Calculated properties

formula & space group & system & functional & remark & result & lab value \\
\hline
calcium manganese bromide (Ca$_{2}$MnBr$_{6}$) & C2/m & nanosheet, 1 layer thick & optPBE-vdW & doubtful: it includes the strain energy of another functional's geometry & E$_{form}$ -1.86 eV/atom & - \\
iron monoaluminide (0 0 1) surface & Imma & 8.2 Å thick film & r²SCAN & - & DOS within ~0.2 eV of E$_{F}$ 0.477 states/eV per atom; spin polarisation near the Fermi level -18.21 %; largest atomic spin magnetic moment 2.754 Bohr magnetons & - \\
HfZrCoAs & P21/m & - & HSE06 & - & calculated E$_{gap}$ 0.00 eV & - \\
NaCl-type strontia & - & lead incorporated on the strontium sublattice, 1 out of 16 & DD-RSH-CAM & - & calculated width of the largest electronic gap close to E$_{F}$ 4.842 eV; calculated HOMO-LUMO energy gap ΔE$_{HL}$ 4.842 eV & undoped SrO (Fm-3m): band gap 5.8 eV \\
Ga6As3P2Sb & Cm & - & HSE06 & - & calculated E$_{gap}$ 0.85 eV & - \\
Cu$_{3}$AsS$_{4}$ & Pmn2$_{1}$ & bromine incorporated on the sulfur sublattice (site 2 of 3), 1 out of 16 & HSE06 & doubtful: it includes the strain energy of another functional's geometry & substitution energy 0.90 eV & - \\
intermetallic KAu$_{3}$Sn$_{3}$ (1 0 0) surface & Pmmn & 7.0 Å thick film & HSE06 & - & calculated E$_{gap}$ 0.00 eV & - \\
YTaO4 & I41md & - & PBEsol & - & calculated E$_{gap}$ 3.36 eV & YTaO4 (phase not stated): optical gap 5.0 eV (luminescence excitation spectrum) \\
ordered Sn$_{0.5}$Ge$_{0.5}$Se & Cm & neutral tin vacancy (site 2 of 4), 48-atom supercell & r2SCAN+rVV10 & doubtful: the cells may differ in a second way, such as a distortion that only some of them made, so their differences needn't come from the stated change & calculated width of the largest electronic gap close to E$_{F}$ 0.304 eV & - \\
potassium hexaboride & Pm$\bar{3}$m & selenium incorporated on the boron sublattice, 1 out of 24 & r²SCAN & - & substitution energy -0.09 eV & - \\
intermetallic Hf$_{4}$MoPd$_{3}$ & P4/mmm & - & PET-OMAD-S (machine-learned potential) & - & V/N 17.8 Å³/atom & - \\
ordered Sn$_{0.375}$Ge$_{0.375}$Si$_{0.25}$ & Pmm2 & - & HSE12s & - & calculated width of the largest electronic gap close to E$_{F}$ 0.233 eV; calculated HOMO-LUMO energy gap ΔE$_{HL}$ 0.233 eV & - \\
scandium iridium arsenide (Sc$_{6}$IrAs$_{2}$) & P$\bar{6}$2m & - & PET-MAD-S 1.6 (machine-learned potential) & - & E$_{form}$ -1.02 eV/atom & - \\
intermetallic Ca$_{2}$Rh$_{3}$Al & R$\bar{3}$m & zinc incorporated on the aluminum sublattice, 1 out of 4 & r²SCAN & - & lattice parameter along the a axis 5.522 Å; length of lattice vector c 12.08 Å; doped-site bond distance d$_{avg}$, averaged over the 6 nearest neighbours 2.603 Å; atomic volume change ΔΩ/Ω$_{0}$ -0.161 % & - \\
RuNi8 & I4/mmm & (100) surface, 11.2 Å film & PBEsol & - & magnetization M 0.59 μB/atom & - \\
ordered HfSe$_{1.2}$Te$_{0.8}$ & Cm & nanosheet, thickness of 2 layers & HSE06+D3(BJ) & - & calculated E$_{gap}$ 0.38 eV & - \\